Calculated properties

crystal, functional, remark, result
"crystalline Zr3NbN4 in contact with amorphous HfSiO4, with 7 interfacial O atoms per nm²", DFT-r2SCAN, a learned potential made the glass; this method failed its lab check, effective work function of the metal on the dielectric 4.936 eV
orthorhombic ScAlN2(010) [wurtzite (10-10)]/λ-NdBO3(101) junction, r2SCAN+rVV10, -, work of separation W_sep 1.77 J m⁻²; shortest film–substrate distance 2.15 Å; interfacial dipole shift -0.40 eV